Relaxed structures from a DFT study of an adatom of Si on free-standing monolayer 1T-SnS2

They can include metastable forms and reference structures, such as a clean host or a free molecule. Learned potentials proposed many of the starting structures, and made any amorphous part.

A slab (S72SiSn36, charge +2), relaxed in HSE06:
109
Lattice="21.9573 0 0 -10.9787 19.0156 0 0 0 19" pbc="T T F"
S 3.743 4.273 7.282
S 14.557 4.274 7.294
S 5.498 7.407 7.35
S 7.312 10.548 7.34
S 10.991 10.547 7.349
S 9.152 13.638 7.26
S 1.792 1.079 7.418
S 5.485 1.055 7.398
S 9.148 1.054 7.406
S 12.812 1.058 7.398
S 16.505 1.082 7.419
S -0.006 4.179 7.418
S 7.338 4.223 7.366
S 10.963 4.224 7.371
S 18.3 4.182 7.424
S -1.833 7.375 7.404
S 1.821 7.39 7.378
S 9.152 7.391 7.351
S 12.803 7.408 7.364
S 16.474 7.392 7.393
S -3.656 10.565 7.409
S -0.009 10.565 7.4
S 3.653 10.569 7.373
S 14.644 10.569 7.392
S -5.488 13.744 7.412
S -1.832 13.739 7.417
S 1.826 13.746 7.398
S 5.489 13.747 7.366
S 12.812 13.745 7.38
S -7.334 16.919 7.41
S -3.664 16.905 7.419
S 0.002 16.906 7.415
S 3.674 16.923 7.401
S 7.356 16.935 7.399
S 10.947 16.932 7.402
S 20.128 1.06 7.455
Sn 9.149 15.664 8.646
Sn 1.989 3.264 8.671
Sn 16.311 3.262 8.682
Sn 5.537 3.177 8.818
Sn 9.149 3.172 8.843
Sn 12.761 3.177 8.825
Sn 7.329 6.346 8.809
Sn 10.97 6.346 8.817
Sn 0.007 6.363 8.849
Sn 3.687 6.38 8.804
Sn 14.611 6.38 8.82
Sn 1.828 9.522 8.833
Sn 5.489 9.51 8.811
Sn 9.149 9.498 8.799
Sn 12.808 9.509 8.829
Sn 7.3 12.635 8.786
Sn 10.998 12.634 8.796
Sn -7.309 12.675 8.847
Sn 3.65 12.676 8.828
Sn -9.134 15.831 8.85
Sn 5.474 15.832 8.838
Sn 3.683 -0.001 8.862
Sn 14.614 -0.001 8.859
Sn -1.831 3.186 8.871
Sn -3.667 6.363 8.858
Sn -5.488 9.522 8.851
Sn -1.829 9.519 8.86
Sn -3.656 12.682 8.87
Sn -0.003 12.682 8.86
Sn -5.482 15.845 8.871
Sn -1.83 15.845 8.874
Sn 1.822 15.845 8.86
Sn -10.962 19.005 8.857
Sn -3.651 19.011 8.863
Sn -0.009 19.012 8.861
Sn 7.304 19.006 8.856
S 3.622 2.155 10.249
S 1.845 5.239 10.239
S 9.145 11.628 10.236
S 7.37 14.802 10.22
S 10.924 14.802 10.227
S 7.313 2.12 10.301
S 10.982 2.118 10.303
S 14.674 2.151 10.254
S 16.455 5.238 10.252
S -1.828 5.269 10.302
S 5.484 5.288 10.254
S 9.147 5.292 10.276
S 12.812 5.285 10.265
S -3.661 8.446 10.311
S 0.008 8.446 10.302
S 3.661 8.453 10.275
S 7.319 8.457 10.258
S 10.973 8.456 10.267
S 14.637 8.452 10.293
S -5.494 11.622 10.311
S -1.826 11.618 10.317
S 1.838 11.622 10.295
S 5.495 11.627 10.267
S 12.799 11.627 10.283
S -7.334 14.793 10.311
S -3.663 14.793 10.326
S 0.008 14.792 10.319
S 3.675 14.791 10.296
S -9.166 17.967 10.301
S -5.498 17.969 10.32
S -1.83 17.963 10.321
S 1.838 17.966 10.315
S 5.507 17.966 10.296
S 9.15 18.092 10.434
S -0.129 2.031 10.451
S 18.426 2.033 10.45
Si 20.13 1.034 11.74

A slab (S72SiSn36, charge +1, net moment 1 μB), relaxed in HSE06:
109
Lattice="21.9573 0 0 -10.9787 19.0156 0 0 0 19" pbc="T T F"
S 3.726 4.263 7.345
S 14.572 4.264 7.34
S 9.149 13.659 7.346
S 1.827 1.059 7.394
S 5.494 1.059 7.412
S 9.148 1.054 7.422
S 12.802 1.059 7.408
S 16.471 1.06 7.388
S 20.129 1.057 7.397
S 0.002 4.222 7.389
S 7.331 4.229 7.408
S 10.965 4.229 7.406
S 18.298 4.222 7.386
S -1.829 7.388 7.408
S 1.835 7.399 7.407
S 5.499 7.404 7.407
S 9.148 7.396 7.408
S 12.799 7.405 7.404
S 16.464 7.4 7.404
S -3.66 10.569 7.421
S 0.002 10.569 7.422
S 3.658 10.567 7.42
S 7.316 10.553 7.408
S 10.982 10.554 7.407
S 14.641 10.568 7.418
S -5.487 13.734 7.425
S -1.829 13.736 7.429
S 1.829 13.734 7.425
S 5.489 13.73 7.411
S 12.81 13.731 7.411
S -7.326 16.909 7.416
S -3.657 16.904 7.427
S -0.003 16.904 7.426
S 3.668 16.908 7.413
S 7.324 16.906 7.392
S 10.975 16.906 7.394
Sn 1.948 3.239 8.742
Sn 16.35 3.239 8.736
Sn 9.149 15.71 8.742
Sn -1.83 3.208 8.783
Sn 14.62 6.368 8.848
Sn -10.946 18.999 8.79
Sn 7.288 19.001 8.786
Sn 5.524 3.172 8.856
Sn 9.149 3.17 8.872
Sn 12.774 3.172 8.851
Sn 7.326 6.343 8.864
Sn 10.972 6.343 8.862
Sn -3.667 6.362 8.855
Sn 0.007 6.362 8.857
Sn 3.678 6.368 8.853
Sn -5.488 9.518 8.867
Sn -1.83 9.516 8.87
Sn 1.829 9.518 8.87
Sn 5.489 9.509 8.871
Sn 9.149 9.501 8.864
Sn 12.809 9.509 8.869
Sn 7.303 12.647 8.855
Sn 10.995 12.647 8.855
Sn -7.31 12.674 8.871
Sn -3.657 12.68 8.879
Sn -0.002 12.68 8.88
Sn 3.651 12.675 8.872
Sn -9.132 15.83 8.865
Sn -5.483 15.844 8.876
Sn -1.829 15.845 8.882
Sn 1.824 15.844 8.875
Sn 5.474 15.83 8.863
Sn -7.295 19.012 8.865
Sn -3.652 19.012 8.875
Sn -0.007 19.012 8.873
Sn 3.636 19.013 8.86
S 3.652 2.128 10.286
S 7.315 2.114 10.325
S 10.984 2.114 10.322
S 14.647 2.13 10.28
S -1.831 5.264 10.283
S 1.837 5.271 10.282
S 5.484 5.281 10.303
S 9.15 5.286 10.318
S 12.814 5.28 10.299
S 16.46 5.269 10.277
S -3.665 8.443 10.319
S 0.004 8.443 10.321
S 3.656 8.448 10.322
S 14.642 8.448 10.318
S 7.322 8.45 10.318
S 10.977 8.45 10.317
S -5.489 11.62 10.327
S -1.83 11.619 10.33
S 1.83 11.621 10.329
S 5.491 11.625 10.323
S 9.149 11.627 10.303
S 12.808 11.625 10.322
S -7.328 14.79 10.326
S -3.66 14.791 10.333
S 0.002 14.791 10.332
S 3.67 14.792 10.325
S 7.336 14.791 10.284
S 10.962 14.791 10.285
S -9.166 17.97 10.291
S -5.494 17.969 10.328
S -1.829 17.961 10.331
S 1.836 17.97 10.325
S 5.508 17.973 10.287
S -0.131 2.04 10.379
S 18.422 2.045 10.369
S 9.149 18.112 10.378
Si 20.125 1.062 11.66

A slab (S72SiSn36), relaxed in HSE06:
109
Lattice="21.9573 0 0 -10.9787 19.0156 0 0 0 19" pbc="T T F"
S 1.847 1.041 7.38
S 16.45 1.04 7.383
S 5.5 1.064 7.408
S 9.15 1.054 7.414
S 12.799 1.062 7.411
S 20.127 1.06 7.372
S 7.325 4.23 7.419
S 10.973 4.23 7.418
S -0.008 4.251 7.386
S 3.713 4.258 7.382
S 14.584 4.257 7.379
S 18.306 4.251 7.385
S -1.828 7.39 7.407
S 1.838 7.401 7.411
S 5.495 7.397 7.417
S 9.148 7.393 7.416
S 12.802 7.396 7.411
S 16.461 7.4 7.405
S -3.663 10.569 7.399
S 0.006 10.57 7.404
S 3.655 10.566 7.41
S 7.318 10.556 7.408
S 10.977 10.556 7.404
S 14.643 10.566 7.401
S -5.485 13.728 7.394
S -1.828 13.735 7.398
S 1.828 13.728 7.402
S 5.487 13.724 7.4
S 9.148 13.672 7.364
S 12.81 13.725 7.393
S -7.321 16.909 7.396
S -3.65 16.908 7.401
S -0.007 16.907 7.405
S 3.663 16.908 7.404
S 7.293 16.901 7.374
S 11.004 16.901 7.371
Sn -1.829 3.215 8.759
Sn 1.922 3.223 8.798
Sn 16.376 3.224 8.797
Sn -7.311 12.675 8.846
Sn -3.657 12.679 8.846
Sn 9.149 15.741 8.781
Sn -9.133 15.831 8.847
Sn -5.484 15.845 8.846
Sn -10.939 18.994 8.751
Sn 7.281 18.994 8.753
Sn 5.516 3.168 8.869
Sn 9.149 3.168 8.876
Sn 12.783 3.168 8.869
Sn 7.323 6.342 8.875
Sn 10.975 6.342 8.872
Sn -3.666 6.362 8.862
Sn 0.007 6.361 8.864
Sn 3.671 6.363 8.87
Sn 14.627 6.363 8.864
Sn -5.488 9.517 8.853
Sn -1.829 9.514 8.854
Sn 1.829 9.517 8.861
Sn 5.488 9.51 8.869
Sn 9.149 9.504 8.865
Sn 12.811 9.51 8.861
Sn -0.002 12.679 8.851
Sn 3.652 12.675 8.856
Sn 7.305 12.657 8.855
Sn 10.994 12.657 8.85
Sn -1.829 15.845 8.851
Sn 1.826 15.845 8.853
Sn 5.474 15.831 8.854
Sn -7.297 19.012 8.857
Sn -3.653 19.012 8.86
Sn -0.006 19.012 8.863
Sn 3.638 19.011 8.862
S -0.14 2.03 10.349
S 3.689 2.106 10.309
S 7.319 2.109 10.324
S 10.98 2.11 10.324
S 14.609 2.109 10.31
S -1.83 5.274 10.286
S 1.841 5.311 10.312
S 5.489 5.283 10.317
S 9.15 5.29 10.326
S 12.81 5.285 10.314
S 16.457 5.313 10.309
S -3.668 8.455 10.312
S 0.007 8.454 10.316
S 3.657 8.456 10.322
S 7.325 8.453 10.321
S 10.975 8.453 10.317
S 14.641 8.457 10.314
S -5.487 11.626 10.302
S -1.831 11.628 10.303
S 1.827 11.625 10.31
S 5.488 11.625 10.315
S 9.151 11.625 10.301
S 12.811 11.626 10.307
S -7.324 14.783 10.302
S -3.656 14.788 10.3
S -0.005 14.788 10.304
S 3.665 14.784 10.31
S 7.303 14.767 10.297
S 10.998 14.767 10.293
S -9.156 17.961 10.275
S -5.486 17.964 10.31
S -1.83 17.954 10.312
S 1.827 17.965 10.315
S 5.499 17.963 10.28
S 9.15 18.119 10.341
S 18.439 2.03 10.35
Si 20.126 1.05 11.636

A slab (S72SiSn36), relaxed in HSE06:
109
Lattice="21.9573 0 0 -10.9787 19.0156 0 0 0 19" pbc="T T F"
S 16.486 1.049 7.745
S 1.934 1.114 7.725
S 5.475 1.052 7.749
S 9.144 1.06 7.685
S 12.813 1.058 7.681
S 20.027 1.115 7.724
S 3.651 4.217 7.746
S 7.312 4.221 7.703
S 10.978 4.223 7.683
S 14.647 4.218 7.693
S 18.313 4.213 7.743
S -1.823 7.393 7.68
S 1.827 7.394 7.686
S 5.492 7.39 7.688
S 9.146 7.395 7.685
S 12.808 7.394 7.678
S 16.468 7.388 7.675
S -3.661 10.563 7.65
S 0.003 10.563 7.652
S 3.664 10.562 7.661
S 7.323 10.565 7.686
S 10.977 10.573 7.696
S 14.632 10.567 7.675
S -5.49 13.741 7.681
S -1.83 13.736 7.65
S 1.833 13.734 7.653
S 5.489 13.738 7.687
S 9.151 13.748 7.746
S 12.804 13.751 7.744
S 10.978 16.786 7.726
S -3.665 16.901 7.686
S 0.001 16.906 7.657
S 3.666 16.898 7.685
S 0.001 4.224 7.761
S -7.324 16.907 7.768
S 7.323 16.904 7.766
Sn 0 0.003 8.767
Sn 9.153 3.171 9.143
Sn 12.807 3.171 9.137
Sn 7.324 6.339 9.146
Sn 10.98 6.337 9.13
Sn 14.636 6.338 9.133
Sn -3.666 6.361 9.144
Sn -5.486 9.509 9.113
Sn -1.83 9.515 9.104
Sn 1.831 9.515 9.112
Sn 5.487 9.509 9.127
Sn 9.15 9.504 9.142
Sn 12.808 9.503 9.134
Sn -7.303 12.659 9.145
Sn -3.654 12.673 9.104
Sn 0 12.677 9.095
Sn 3.654 12.673 9.112
Sn -1.823 15.843 9.108
Sn 1.824 15.843 9.11
Sn 0.001 19.012 9.122
Sn 3.638 19.01 9.149
Sn 5.5 3.175 9.184
Sn 16.46 3.173 9.176
Sn 0.001 6.366 9.162
Sn 3.668 6.362 9.154
Sn 7.303 12.659 9.153
Sn 10.979 12.664 9.179
Sn -5.467 15.833 9.164
Sn 5.468 15.833 9.166
Sn -3.636 19.011 9.153
Sn -1.833 3.222 9.256
Sn 1.837 3.223 9.251
Sn -9.109 15.815 9.257
Sn 9.107 15.813 9.256
Sn -7.271 18.997 9.258
Sn 7.274 18.994 9.257
S 7.34 2.117 10.61
S 10.981 2.109 10.582
S 14.62 2.117 10.603
S 5.504 5.297 10.611
S 9.158 5.285 10.589
S 12.806 5.285 10.582
S 16.455 5.297 10.6
S -1.862 5.368 10.632
S 1.861 5.366 10.634
S 10.982 8.444 10.584
S -3.665 8.48 10.571
S -0.002 8.485 10.579
S 3.664 8.48 10.582
S 7.318 8.453 10.586
S 14.643 8.452 10.573
S -5.467 11.602 10.571
S -1.825 11.624 10.552
S 1.823 11.625 10.557
S 5.467 11.603 10.582
S 9.144 11.6 10.608
S 12.816 11.599 10.602
S -7.263 14.72 10.634
S 7.263 14.72 10.637
S -3.631 14.772 10.578
S 0 14.783 10.555
S 3.63 14.774 10.582
S -5.403 17.944 10.637
S -1.803 17.948 10.579
S 1.805 17.948 10.578
S 5.403 17.945 10.636
S 3.672 2.122 10.662
S 18.285 2.121 10.661
S 10.979 14.772 10.663
S 0.005 2.491 10.847
S 8.831 17.769 10.849
S -8.83 17.775 10.854
Si -10.972 19.013 11.35

A slab (S72SiSn36, net moment 2 μB), relaxed in HSE06:
109
Lattice="21.9573 0 0 -10.9787 19.0156 0 0 0 19" pbc="T T F"
S 1.837 1.077 7.39
S 5.492 1.068 7.412
S 9.149 1.062 7.42
S 12.802 1.066 7.412
S 16.461 1.073 7.39
S 20.123 1.091 7.39
S 0.002 4.228 7.403
S 7.33 4.226 7.413
S 10.968 4.225 7.413
S 18.297 4.23 7.399
S 3.72 4.258 7.356
S 14.579 4.257 7.358
S -1.827 7.406 7.417
S 1.833 7.412 7.418
S 5.497 7.412 7.416
S 9.148 7.402 7.417
S 12.803 7.411 7.415
S 16.464 7.412 7.416
S 7.316 10.548 7.417
S 10.982 10.548 7.416
S -3.66 10.565 7.426
S 0.002 10.564 7.427
S 3.658 10.562 7.429
S 14.64 10.561 7.426
S -5.485 13.74 7.422
S -1.83 13.741 7.426
S 1.828 13.739 7.424
S 5.487 13.738 7.418
S 9.149 13.669 7.355
S 12.808 13.738 7.415
S -7.325 16.9 7.412
S -3.657 16.897 7.421
S -0.003 16.898 7.422
S 3.665 16.897 7.415
S 7.321 16.892 7.396
S 10.976 16.889 7.393
Sn -1.834 3.212 8.794
Sn 1.942 3.234 8.754
Sn 16.36 3.232 8.759
Sn 9.149 15.719 8.751
Sn -10.949 19.003 8.785
Sn 7.287 19.006 8.787
Sn 5.521 3.17 8.862
Sn 9.149 3.168 8.875
Sn 12.778 3.17 8.861
Sn 7.325 6.342 8.873
Sn 10.974 6.342 8.872
Sn -3.664 6.367 8.872
Sn 0.006 6.366 8.873
Sn 3.675 6.366 8.866
Sn 14.625 6.365 8.864
Sn -5.488 9.519 8.877
Sn -1.829 9.519 8.878
Sn 1.83 9.519 8.88
Sn 5.489 9.509 8.881
Sn 9.149 9.502 8.874
Sn 12.81 9.508 8.879
Sn -7.312 12.676 8.875
Sn -3.657 12.681 8.879
Sn -0.001 12.681 8.88
Sn 3.653 12.677 8.879
Sn 7.304 12.651 8.865
Sn 10.994 12.65 8.863
Sn -9.133 15.834 8.868
Sn -5.484 15.844 8.872
Sn -1.83 15.845 8.877
Sn 1.825 15.844 8.874
Sn 5.474 15.834 8.872
Sn -7.3 19.01 8.865
Sn -3.654 19.011 8.872
Sn -0.006 19.011 8.872
Sn 3.639 19.009 8.865
S 3.653 2.132 10.291
S 7.317 2.117 10.328
S 10.981 2.116 10.327
S 14.643 2.13 10.292
S -1.828 5.262 10.3
S 1.835 5.262 10.299
S 5.487 5.272 10.313
S 9.149 5.277 10.326
S 12.813 5.272 10.313
S 16.463 5.266 10.298
S -3.663 8.458 10.333
S 0.005 8.456 10.334
S 3.658 8.454 10.333
S 7.322 8.454 10.328
S 10.977 8.455 10.328
S 14.642 8.453 10.331
S -5.487 11.616 10.334
S -1.83 11.618 10.335
S 1.831 11.616 10.337
S 5.492 11.618 10.334
S 9.151 11.618 10.315
S 12.806 11.618 10.332
S -7.326 14.797 10.329
S -3.66 14.796 10.33
S 0 14.797 10.332
S 3.667 14.796 10.332
S 7.336 14.8 10.295
S 10.963 14.799 10.293
S -9.154 17.956 10.296
S -5.494 17.959 10.327
S -1.829 17.952 10.33
S 1.832 17.959 10.328
S 5.498 17.958 10.298
S -0.132 2.063 10.388
S 18.419 2.067 10.381
S 9.145 18.112 10.397
Si 20.131 1.058 11.645

A slab (S72SiSn36, charge -1, net moment 1 μB), relaxed in r2SCAN+rVV10:
109
Lattice="21.931 0 0 -10.9655 18.9928 0 0 0 19" pbc="T T F"
S 3.663 10.557 7.647
S 1.825 13.717 7.649
S 0.006 16.891 7.65
S 5.486 1.049 7.711
S 1.931 1.116 7.699
S 9.143 1.062 7.667
S 12.799 1.057 7.669
S 16.459 1.057 7.721
S 20.002 1.113 7.69
S 0.012 4.224 7.747
S 3.649 4.229 7.711
S 7.322 4.23 7.675
S 10.97 4.232 7.672
S 14.641 4.227 7.689
S 18.288 4.223 7.733
S -1.821 7.386 7.686
S 1.825 7.382 7.673
S 5.49 7.388 7.665
S 9.148 7.387 7.671
S 12.802 7.393 7.679
S 16.456 7.379 7.683
S -3.648 10.559 7.663
S -0.007 10.559 7.655
S 7.314 10.561 7.666
S 10.98 10.572 7.688
S 14.618 10.566 7.683
S -5.48 13.725 7.686
S -1.828 13.711 7.656
S 5.479 13.713 7.663
S 9.144 13.73 7.72
S 12.799 13.729 7.733
S 10.964 16.771 7.691
S -7.302 16.896 7.746
S -3.66 16.886 7.674
S 3.648 16.885 7.664
S 7.313 16.887 7.718
Sn 10.954 18.989 8.758
Sn 7.34 0.001 9.148
Sn 10.969 0.001 9.128
Sn 9.149 3.174 9.142
Sn 12.798 3.172 9.147
Sn 7.321 6.34 9.14
Sn 10.973 6.337 9.14
Sn 3.669 6.358 9.146
Sn -5.477 9.502 9.142
Sn -1.825 9.504 9.132
Sn 1.831 9.505 9.122
Sn 5.484 9.502 9.124
Sn 9.145 9.501 9.145
Sn 7.295 12.648 9.145
Sn -3.649 12.663 9.132
Sn 0.001 12.664 9.117
Sn 3.651 12.661 9.117
Sn -1.82 15.828 9.124
Sn 1.823 15.827 9.118
Sn 3.632 18.989 9.147
Sn 1.853 3.219 9.234
Sn 5.503 3.18 9.168
Sn 16.447 3.172 9.183
Sn 14.624 6.336 9.153
Sn -3.656 6.35 9.165
Sn 0.007 6.354 9.171
Sn 12.797 9.501 9.152
Sn -7.295 12.654 9.166
Sn 10.968 12.661 9.183
Sn -5.46 15.824 9.172
Sn 5.463 15.818 9.153
Sn 9.09 15.801 9.235
Sn -7.251 18.99 9.234
Sn 7.26 18.968 9.234
Sn -1.829 3.207 9.254
Sn -9.103 15.808 9.255
S 7.342 2.116 10.619
S 10.965 2.107 10.604
S 14.613 2.111 10.626
S 5.502 5.305 10.617
S 9.149 5.286 10.605
S 12.791 5.291 10.613
S 16.441 5.29 10.634
S 1.871 5.353 10.647
S 7.306 8.444 10.601
S 10.974 8.435 10.612
S 14.619 8.442 10.616
S -3.65 8.46 10.615
S -0.001 8.466 10.612
S 3.671 8.463 10.599
S -5.464 11.604 10.615
S -1.82 11.613 10.595
S 1.825 11.618 10.587
S 5.464 11.59 10.597
S 9.133 11.603 10.625
S 12.799 11.598 10.634
S 7.263 14.699 10.641
S -3.635 14.76 10.613
S 0.007 14.766 10.588
S 3.626 14.755 10.599
S -5.396 17.94 10.647
S -1.802 17.943 10.602
S 1.802 17.933 10.599
S 5.394 17.936 10.641
S 3.68 2.125 10.666
S 18.261 2.103 10.676
S -1.845 5.351 10.663
S -7.256 14.721 10.663
S 10.952 14.766 10.677
S 8.806 17.75 10.822
S 0.05 2.445 10.874
S -8.823 17.819 10.872
Si 0.064 0.038 11.353

A slab (S72SiSn36, charge -1, net moment 3 μB), relaxed in r2SCAN+rVV10:
109
Lattice="21.931 0 0 -10.9655 18.9928 0 0 0 19" pbc="T T F"
S 1.859 1.058 7.394
S 5.543 1.087 7.389
S 16.395 1.087 7.373
S 20.088 1.062 7.385
S 0.007 4.226 7.419
S 3.671 4.223 7.436
S 14.609 4.235 7.448
S 18.269 4.226 7.424
S -1.82 7.384 7.429
S 1.83 7.381 7.431
S 5.498 7.375 7.448
S 12.802 7.364 7.449
S 16.441 7.38 7.444
S 7.315 10.536 7.42
S 10.97 10.483 7.371
S 14.624 10.541 7.425
S -3.652 10.556 7.43
S 0.003 10.55 7.425
S 3.658 10.552 7.424
S -5.472 13.716 7.419
S -1.829 13.717 7.432
S 1.831 13.715 7.424
S 5.479 13.712 7.405
S 9.15 13.696 7.381
S 12.79 13.697 7.385
S -7.291 16.904 7.394
S -3.644 16.89 7.437
S -0.001 16.895 7.448
S 3.645 16.889 7.419
S 7.298 16.897 7.379
S 10.966 16.884 7.371
S 9.159 1.059 7.46
S 12.773 1.059 7.45
S 7.327 4.232 7.459
S 10.966 4.218 7.466
S 9.134 7.362 7.45
Sn 0.002 0.041 8.788
Sn 3.76 0.059 8.788
Sn 18.178 0.057 8.775
Sn 10.968 12.541 8.77
Sn -9.102 15.808 8.786
Sn 9.103 15.808 8.784
Sn 7.342 -0.001 8.916
Sn 10.969 -0.002 8.934
Sn 14.595 -0.001 8.899
Sn -1.829 3.188 8.886
Sn 1.836 3.187 8.896
Sn 5.501 3.189 8.916
Sn 9.147 3.167 8.942
Sn 12.791 3.168 8.934
Sn 16.437 3.19 8.9
Sn -3.651 6.339 8.905
Sn 0.004 6.338 8.896
Sn 3.657 6.338 8.911
Sn 7.314 6.33 8.933
Sn 10.969 6.324 8.934
Sn 14.625 6.331 8.927
Sn -5.472 9.494 8.905
Sn -1.822 9.497 8.898
Sn 1.829 9.497 8.895
Sn 5.479 9.493 8.902
Sn 9.128 9.471 8.9
Sn 12.811 9.471 8.901
Sn -7.29 12.647 8.887
Sn 7.297 12.645 8.879
Sn -3.646 12.658 8.898
Sn 0.003 12.658 8.896
Sn 3.652 12.657 8.886
Sn -5.459 15.819 8.896
Sn -1.819 15.821 8.913
Sn 1.824 15.821 8.902
Sn 5.463 15.818 8.876
S 0 2.092 10.333
S 3.652 2.08 10.349
S 18.282 2.084 10.334
S 9.162 11.624 10.331
S 12.772 11.624 10.334
S -7.325 14.779 10.333
S 7.325 14.779 10.321
S -5.509 17.946 10.349
S 5.509 17.944 10.33
S 7.303 2.104 10.392
S 10.972 2.101 10.409
S 14.636 2.102 10.377
S -1.818 5.273 10.37
S 1.823 5.274 10.375
S 5.484 5.276 10.396
S 9.135 5.282 10.408
S 12.805 5.279 10.404
S 16.453 5.274 10.387
S -3.647 8.444 10.377
S 0.004 8.435 10.368
S 3.654 8.446 10.377
S 7.313 8.446 10.387
S 14.624 8.444 10.387
S 10.969 8.454 10.378
S -5.479 11.613 10.371
S -1.829 11.609 10.368
S 1.838 11.61 10.363
S 5.485 11.614 10.362
S -3.658 14.765 10.376
S 0.006 14.764 10.378
S 3.665 14.766 10.362
S 10.963 14.897 10.406
S -9.246 17.876 10.408
S -1.825 17.934 10.397
S 1.835 17.934 10.387
S 9.237 17.876 10.402
Si 10.96 16.881 11.629

A slab (S72SiSn36, charge -1, net moment 1 μB), relaxed in r2SCAN+rVV10:
109
Lattice="21.931 0 0 -10.9655 18.9928 0 0 0 19" pbc="T T F"
S 2.136 1.238 7.361
S 19.785 1.255 7.378
S 10.975 16.504 7.38
S 5.58 1.079 7.655
S 9.161 1.057 7.744
S 12.768 1.062 7.746
S 16.35 1.075 7.659
S -0.014 4.22 7.652
S 7.344 4.238 7.723
S 14.578 4.238 7.729
S 3.723 4.292 7.656
S 18.214 4.294 7.666
S -1.832 7.403 7.734
S 1.829 7.409 7.729
S 5.494 7.408 7.745
S 7.302 10.526 7.746
S 10.961 10.503 7.727
S 9.103 13.625 7.657
S 12.828 13.627 7.662
S -5.471 13.707 7.732
S 5.468 13.713 7.726
S -7.317 16.867 7.653
S -3.636 16.871 7.728
S 3.642 16.871 7.726
S 7.303 16.874 7.653
S 10.969 4.225 7.756
S 9.145 7.387 7.756
S 12.786 7.384 7.76
S 16.434 7.411 7.754
S -3.66 10.546 7.767
S 3.649 10.547 7.759
S 14.635 10.525 7.753
S 0.001 10.558 7.764
S -1.819 13.715 7.763
S 1.814 13.711 7.76
S -0.005 16.876 7.758
Sn 0.007 0.009 8.353
Sn 3.689 0.057 9.02
Sn 18.241 0.057 9.022
Sn 1.891 3.168 9.02
Sn 20.04 3.169 9.03
Sn 9.169 15.769 9.02
Sn 12.764 15.77 9.025
Sn 5.514 3.184 9.146
Sn 10.965 12.626 9.15
Sn 7.321 0.003 9.188
Sn 10.965 0.002 9.224
Sn 14.608 0.002 9.189
Sn 9.145 3.166 9.218
Sn 12.785 3.166 9.22
Sn 16.417 3.183 9.152
Sn 0.001 6.321 9.18
Sn 3.663 6.338 9.189
Sn 7.314 6.337 9.219
Sn 10.965 6.331 9.231
Sn 14.616 6.336 9.225
Sn 18.267 6.338 9.198
Sn -1.826 9.493 9.225
Sn 1.825 9.493 9.221
Sn 5.484 9.495 9.225
Sn 9.134 9.49 9.22
Sn 12.795 9.49 9.224
Sn 16.445 9.494 9.233
Sn -3.657 12.665 9.224
Sn -0.001 12.661 9.236
Sn 3.655 12.664 9.219
Sn 7.305 12.65 9.188
Sn 14.623 12.65 9.195
Sn -5.489 15.833 9.177
Sn -1.831 15.827 9.22
Sn 1.829 15.826 9.218
Sn 5.486 15.83 9.172
S -0.002 2.027 10.486
S 3.658 2.117 10.548
S 10.973 14.79 10.55
S -9.21 17.973 10.489
S 9.194 17.967 10.504
S 18.29 2.115 10.553
S -1.825 5.207 10.605
S 1.831 5.218 10.602
S -7.367 14.812 10.601
S 7.353 14.809 10.594
S -5.528 17.965 10.6
S 5.53 17.955 10.596
S 7.297 2.121 10.656
S 10.97 2.116 10.696
S 14.627 2.118 10.66
S 5.484 5.258 10.657
S 9.141 5.276 10.691
S 12.79 5.271 10.693
S 16.446 5.26 10.667
S -3.656 8.428 10.69
S 0.005 8.423 10.68
S 3.65 8.428 10.683
S 7.316 8.446 10.696
S 10.961 8.443 10.692
S 14.622 8.445 10.703
S -5.497 11.613 10.69
S -1.828 11.605 10.699
S 1.829 11.601 10.695
S 5.497 11.617 10.683
S 9.147 11.608 10.66
S 12.78 11.612 10.665
S -3.671 14.79 10.679
S -0.004 14.778 10.694
S 3.679 14.789 10.675
S -1.844 17.939 10.682
S 1.845 17.943 10.683
Si 10.938 18.963 11.639
